DFT results

## KHBr2 in P63/mmc
optPBE-vdW results
orientationally averaged effective hole mass (harmonic average): 1.566 mₑ

## Hg2SiGeO6 in R-3
r2SCAN results
orientationally averaged effective hole mass (harmonic average): 2.116 mₑ
median optical transition energy: 9.040 eV
ΔE_mix vs. R-3c HgGeO3 and R-3c HgSiO3: -1.230 meV per atom

## YInN2 in Pmmm
r2SCAN results
remark: doubtful
orientationally averaged effective hole mass (harmonic average): 0.477 mₑ

## Cs4RhO4 in I4/m
r2SCAN+D3(BJ) results
remark: not the ground state
orientationally averaged effective hole mass (harmonic average): 4.265 mₑ
largest local magnetic moment (spin contribution): 1.473 μB

## aluminum thiophosphate (AlPS4) in C2/m
r2SCAN+D3(BJ) results
orientationally averaged effective hole mass (harmonic average): 1.189 mₑ

## Na3Ba3PBi2 in P-62m
r2SCAN+SOC results
remark: doubtful
orientationally averaged effective hole mass (harmonic average): 0.238 mₑ

## Zn3CdGe4N8 in P1
r2SCAN results
orientationally averaged effective hole mass (harmonic average): 0.520 mₑ
ΔE_mix vs. Pna21 ZnGeN2 and Pna21 CdGeN2: 17.19 meV per atom

## Zr3Pd3PtAs4 in Cm
PBEsol results
orientationally averaged effective hole mass (harmonic average): 0.439 mₑ
ΔE_mix vs. I-42m Zr3Pt4As4 and I-42m Zr3Pd4As4: 0.090 meV per atom

## SrAl2Ge2O8 in P-3
rev-vdW-DF2 results
remark: doubtful
orientationally averaged effective hole mass (harmonic average): 5.762 mₑ

## Ba8As4SeS in F-43m
PBEsol results
orientationally averaged effective hole mass (harmonic average): 1.414 mₑ
ΔE_mix vs. Fd-3m Ba4As2S and Fd-3m Ba4As2Se: 0.792 meV per atom

## YHBrI in P-3m1, sheet, 1 layer
MS0 results
orientationally averaged effective hole mass (harmonic average): 1.915 mₑ

## PbGeI4 in C2/m, sheet, 2 layers
r2SCAN+rVV10 results
remark: doubtful
orientationally averaged effective hole mass (harmonic average): 0.800 mₑ

## CaMgTe2Mo2O12 in P-4
SOGGA11 results
orientationally averaged effective hole mass (harmonic average): 3.022 mₑ
median optical transition energy: 6.933 eV

## Cs2KRbAs6 in Fmm2
TASK results
orientationally averaged effective hole mass (harmonic average): 0.787 mₑ

## BaReF6 in R-3m
r2SCAN+rVV10 results
remark: doubtful
orientationally averaged effective hole mass (harmonic average): 8.757 mₑ

## K4InCl5 in I4/m
r2SCAN+D3(BJ) results
remark: doubtful
orientationally averaged effective hole mass (harmonic average): 0.915 mₑ